When Na1 O6 Si2 Ti1 (C2/c) (+0.75% uniaxial strain parallel to [100]) is calculated with DFT (PBE), the longest Ti–neighbour distance in the first coordination sphere is 2.128 Å and the mean transverse strain ε_trans is -0.182 %.
When Ti8Si5Ge3 (Cm) (at 2 GPa) is calculated with DFT (PBE), the longest Ti–neighbour distance in the first coordination sphere is 3.288 Å and the relative volume change is -1.507 %.
When ZrTiSi4 (F222) (-0.8% uniaxial strain along [010]) is calculated with DFT (PBE), the longest Ti–neighbour distance in the first coordination sphere is 3.293 Å and the mean transverse strain ε_trans is 0.070 %.
We ran DFT (PBEsol) on Nb2 S8 Ti1 V1 (Cm) (ε_biax = +1% in the (001) plane) and found that its longest Ti–neighbour distance in the first coordination sphere is 2.531 Å and its strain along the (001) plane normal is -0.611 %.
We ran PBE+D3(BJ) on S7 Te1 Ti4 (Pm) (ε_biax = +1% in the (001) plane) and found that its longest Ti–neighbour distance in the first coordination sphere is 2.511 Å and its strain along the (001) plane normal is -0.905 %.
When C54 titanium digermanide is calculated with DFT (PBEsol), the longest Ti–neighbour distance in the first coordination sphere is 2.880 Å.
When Ge1 Si3 Ta1 Ti1 (C222) (ε_biax = -3% in the (010) plane) is calculated with DFT (r2SCAN), the longest Ti–neighbour distance in the first coordination sphere is 3.223 Å and the strain along the (010) plane normal is 1.229 %.
We ran DFT (PBEsol) on TiTa2Nb2N5 (C2/m) (+1% biaxial strain in the (010) plane) and found that its longest Ti–neighbour distance in the first coordination sphere is 2.250 Å and its strain along the (010) plane normal is -0.410 %.
When C49-titanium disilicide is calculated with DFT (PBE), the longest Ti–neighbour distance in the first coordination sphere is 2.831 Å.
We ran DFT (PBEsol) on Ba3ZrTi2O9 (Pmm2) (-1.6% uniaxial strain along [010]) and found that its longest Ti–neighbour distance in the first coordination sphere is 2.040 Å and its mean transverse strain ε_trans is 0.519 %.
When N3 Nb2 Ti1 (C2/m) (ε_biax = -1.2% in the (001) plane) is calculated with DFT (PBE), the longest Ti–neighbour distance in the first coordination sphere is 2.131 Å and the strain along the (001) plane normal is 1.198 %.
When titanium(IV) oxide(B) (ε_biax = -1.2% in the (010) plane) is calculated with DFT (PBEsol), the longest Ti–neighbour distance in the first coordination sphere is 2.094 Å and the strain along the (010) plane normal is 0.965 %.
When Hf2 N4 Ti1 Zr1 (P2/m) (ε_biax = -0.5% in the (001) plane) is calculated with DFT (PBEsol), the longest Ti–neighbour distance in the first coordination sphere is 2.204 Å and the strain along the (001) plane normal is 0.428 %.
When O4 Ta1 Ti1 (Cmmm) (ε_biax = +1% in the (100) plane) is calculated with DFT (PBEsol), the longest Ti–neighbour distance in the first coordination sphere is 2.048 Å and the strain along the (100) plane normal is -0.354 %.
We ran DFT (PBE) on Pd1 Si2 Ti1 (P21/m) (ε_biax = -1.6% in the (100) plane) and found that its longest Ti–neighbour distance in the first coordination sphere is 2.745 Å and its strain along the (100) plane normal is 1.825 %.
When Si8 Ti3 V1 (Amm2) (ε_biax = -0.8% in the (001) plane) is calculated with DFT (r2SCAN), the longest Ti–neighbour distance in the first coordination sphere is 2.807 Å and the strain along the (001) plane normal is 0.551 %.
We ran DFT (PBEsol) on O4 Ti1 W1 (Cmmm) (at a pressure of 7.5 GPa) and found that its longest Ti–neighbour distance in the first coordination sphere is 1.965 Å and its relative volume change is -2.710 %.
When Hf1 O8 Si2 Ti1 (Pmmm) (ε_biax = -4.5% in the (010) plane) is calculated with DFT (r2SCAN), the longest Ti–neighbour distance in the first coordination sphere is 2.046 Å and the strain along the (010) plane normal is 1.646 %.
We ran DFT (PBEsol) on TiNiGe2 (Pmn21) and found that its longest Ti–neighbour distance in the first coordination sphere is 2.654 Å.
When TiIr2NbO8 (Cmmm) is calculated with DFT (r2SCAN), the longest Ti–neighbour distance in the first coordination sphere is 1.998 Å.
We ran DFT (PBEsol) on Hf2 N5 Ti1 Zr2 (Immm) (ε_biax = -3% in the (010) plane) and found that its longest Ti–neighbour distance in the first coordination sphere is 2.266 Å and its strain along the (010) plane normal is 1.265 %.
We ran DFT (PBEsol) on Co2 Ni1 Si2 Ti1 (Pmc21) (-3% uniaxial strain parallel to [100]) and found that its longest Ti–neighbour distance in the first coordination sphere is 2.787 Å and its mean transverse strain ε_trans is 1.367 %.
We ran DFT (PBEsol) on O9 Pb3 Ti2 Zr1 (Pmm2) (ε_biax = -0.5% in the (001) plane) and found that its longest Ti–neighbour distance in the first coordination sphere is 2.007 Å and its strain along the (001) plane normal is 1.048 %.
We ran DFT (PBE) on C1 N2 Ti3 (Immm) (ε_biax = -1.6% in the (001) plane) and found that its longest Ti–neighbour distance in the first coordination sphere is 2.154 Å and its strain along the (001) plane normal is 0.893 %.